HSE06 run on 4H-silicon carbide (P6_3mc, No. 186), substitutional Ru impurity at the C site (RuC), Wyckoff 2a site, 4-fold coordinated by Si, mean neighbour distance 1.89 Å finished: highest stable charge = 2 e
r²SCAN with HSE06 band edges run on ZnInGaO4 (R3m), Be on Zn's site (remark: a further charge may be stable) finished: highest stable charge = 3 e, lowest stable charge = 0.00 e
r²SCAN with HSE06 band edges run on tetragonal barium titanium oxide (P4mm, No. 99), substitutional Zr impurity at the Ba site (ZrBa) (remark: the perfect host is probably unstable at 0 K; a further charge may be stable) finished: highest stable charge = 2 e, lowest stable charge = 0.00 e
DD-RSH-CAM run on GeSi3 (P-4m2, No. 115), substitutional In impurity at the Si site (InSi), at the 2g position of the ordered alloy, a site surrounded by 2 Si and 2 Ge atoms at 2.38 Å on average (remark: this method missed its lab check) finished: highest stable charge = 0.00 e, lowest stable charge = -1 e
HSE06 run on t-zirconium oxide, substitutional Ag impurity at the Zr site (AgZr) finished: highest stable charge = 1 e, lowest stable charge = -3 e
r²SCAN with HSE06 band edges run on HfZrO4 (P21), As on O's site, an ordered alloy, on the 2a site with 2 Zr + 1 Hf + 1 O neighbours at a mean 2.21 Å (remark: this method missed its lab check) finished: highest stable charge = 7 e, lowest stable charge = -1 e
HSE06 run on 1T-HfS2 (P-3m1), F on S's site (remark: a further charge may be stable; this method missed its lab check) finished: highest stable charge = 1 e, lowest stable charge = 0.00 e
HSE06 run on FeSi-type ruthenium monosilicide (P2_13, No. 198), Ni interstitial (Ni_{i}) (remark: a lower state may be missing; a further charge may be stable; this method missed its lab check) finished: highest stable charge = 0.00 e
HSE06 run on zinc-blende cadmium(II) sulfide, F interstitial (F_{i}) (remark: a lower state may be missing; this method missed its lab check) finished: highest stable charge = 1 e, lowest stable charge = -1 e
DD-RSH-CAM run on aluminum arsenide (AlAs), Cu interstitial (Cu_{i}) (remark: a lower state may be missing; this method missed its lab check) finished: highest stable charge = 1 e, lowest stable charge = 0.00 e
DD-RSH-CAM run on aluminum nitride (AlN), substitutional Si impurity at the N site (SiN) (remark: a further charge may be stable; this method missed its lab check) finished: highest stable charge = 5 e, lowest stable charge = -1 e
r²SCAN with HSE06 band edges run on tausonite (strontium titanium oxide), substitutional Si impurity at the O site (SiO) (remark: the perfect host is probably unstable at 0 K; a charge may not be stable; a further charge may be stable) finished: highest stable charge = 6 e
HSE06 run on cubic calcium fluoride, Zn interstitial (Zn_{i}) (remark: a lower state may be missing; a further charge may be stable; this method missed its lab check) finished: highest stable charge = 2 e, lowest stable charge = -2 e
HSE06 run on zircon (ZrSiO4), substitutional Au impurity at the Si site (AuSi) finished: highest stable charge = 1 e, lowest stable charge = -3 e
r²SCAN with HSE06 band edges run on C40 molybdenum disilicide, O interstitial (O_{i}) (remark: a further charge may be stable; a lower state may be missing; a charge may not be stable; this method missed its lab check) finished: highest stable charge = 0.00 e, lowest stable charge = -2 e
HSE06 run on free-standing 2H-MoSe2 monolayer with Sb at the Mo site finished: highest stable charge = 1 e, lowest stable charge = -1 e